Calculated properties

PBEsol run on monoclinic CSi2N4(010) [P21/m], d_slab = 5.5 Å finished: nearest-neighbor distance averaged over all atoms = 1.486 Å, z_max − z_min of the slab's atomic positions = 4.954 Å, shortest nearest-neighbor distance = 1.278 Å
PBEsol run on rhombohedral indium gallium aluminum arsenide (InGa2Al2As5) [R3m], (11-20) surface, d_slab = 6.1 Å finished: nearest-neighbor distance averaged over all atoms = 2.464 Å, z_max − z_min of the slab's atomic positions = 4.886 Å, shortest nearest-neighbor distance = 2.428 Å
PBE run on rhombohedral indium gallium nitride (InGaN2) [R-3m], (010) surface, d_slab = 6.4 Å finished: nearest-neighbor distance averaged over all atoms = 2.024 Å, z_max − z_min of the slab's atomic positions = 5.146 Å, shortest nearest-neighbor distance = 1.931 Å
PBEsol run on orthorhombic iron cobalt boride (FeCoB2) [Pmn21], (100) surface, d_slab = 7.5 Å finished: nearest-neighbor distance averaged over all atoms = 1.924 Å, z_max − z_min of the slab's atomic positions = 5.904 Å, shortest nearest-neighbor distance = 1.788 Å